Calculated properties

crystal  space group  case  method  remark  result
Ca3ZnN  #221  -  HSE06  -  Hill-averaged Poisson ratio 0.214; polycrystalline longitudinal elastic wave velocity v_l 5.822 km s⁻¹; transverse sound velocity v_t of the polycrystalline aggregate 3.511 km s⁻¹; elastic-constant Debye temperature T_D 404.0 K
KVSe2  #194  -  WC  -  theoretical VBM–CBM gap 0.29 eV
KMgTlSiTe4  I222  Ga substituting for Mg, 1 in 4  HSE06  -  theoretical largest eigenvalue gap in the neighborhood of the Fermi level 1.609 eV; theoretical gap between the highest occupied and lowest unoccupied levels 0.000 eV
KLaS2  #166  Bi substituting for La (BiLa), 1 in 7  r²SCAN+rVV10  -  substitution energy E_sub 5.01 eV
TiRhCu  #107  neutral O interstitial defect (O_i), 27-atom cell  LDA  -  DOS within ~0.4 eV of E_F 0.615 states/eV per atom
TiPd2Au4  C2/m  (100) surface, 4.5 Å film  HSE06  doubtful: it includes the strain energy of another functional's geometry  surface energy γ 1.31 J/m²
La2CuSi2  #12  Sn substituting for Si (SnSi) (3-fold site), 1 in 12  r²SCAN+SOC  doubtful: it includes the strain energy of another functional's geometry  substitution energy E_sub 0.32 eV
Sn3Ge7Si2  C2  neutral Sn vacancy (next to 3 Ge and 1 Sn), 36-atom cell  SCAN  -  DOS within ~0.4 eV of E_F 0.171 states/eV per atom
Nb  Im-3m  -  MS-PBEl  -  DOS within ~0.4 eV of E_F 1.403 states/eV per atom
Mg2LaSi2  I4/mmm  -  HSE06  -  DOS within ~0.4 eV of E_F 0.362 states/eV per atom
PtAs  #194  -  PET-MAD-S 1.6 (machine-learned potential)  -  formation energy from the elements -0.29 eV atom⁻¹
Eu2OI2  #72  F substituting for O (FO), 1 in 6  PBEsol  -  cell parameter a 7.154 Å; unit-cell parameter b 12.65 Å; unit-cell edge length c 6.275 Å; mean distance between the dopant and its 4 nearest neighbours 2.489 Å; lattice volume change on a per-atom basis -0.748 %
PdNi2Si2  P4/mbm  -  PET-OMat-S (machine-learned potential)  -  incompressibility 186 GPa
Sc2C3N6  #12  neutral O interstitial defect (O_i), 33-atom cell  GW (G0W0@PBE)  -  theoretical largest eigenvalue gap in the neighborhood of the Fermi level 3.543 eV; theoretical gap between the highest occupied and lowest unoccupied levels 3.543 eV
Cu17In2  #166  Pd substituting for Cu (PdCu) (14-fold site), 1 in 34  r²SCAN+rVV10  -  DOS within ~0.4 eV of E_F 0.331 states/eV per atom
monoclinic WAs<sub>2</sub>  #12  Br at the As position (6-fold site), x_Br = 4.17%  OFR2  -  DOS within ~0.4 eV of E_F 0.461 states/eV per atom
Ni2AuSn4  #166  Li substituting for Au (LiAu), 1 in 4  r²SCAN+SOC  -  DOS within ~0.4 eV of E_F 0.352 states/eV per atom
Ba2AgIn2  #12  Tl substituting for In (TlIn) (3-fold site), 1 in 12  HISS  -  DOS within ~0.4 eV of E_F 0.452 states/eV per atom
TeSe2  -  sheet  HISS  -  ionization potential 6.19 eV
Zr5Ni2Pt  #115  -  vdW-DF3-opt1  doubtful: it includes the strain energy of another functional's geometry  energy of mixing ΔE_mix (reference states: Zr5Pt3 and Zr5Ni3, both in space group P-4m2) -0.737 meV atom⁻¹
tetragonal SnO  -  Sb substituting for Sn (SbSn), 12.5% Sb  r²SCAN+D3(BJ)  -  DOS within ~0.4 eV of E_F 0.119 states/eV per atom
CsVCl6(110) surface  #216  7.1 Å film  LDA  -  ionization potential 7.18 eV
TiCo2NiSi5  P3m1  -  r2SCAN  -  cell parameter a 3.817 Å; unit-cell edge length c 9.403 Å
Y2SiS  #141  neutral S self-interstitial (S_i), 32-atom cell  TM  -  DOS within ~0.4 eV of E_F 0.240 states/eV per atom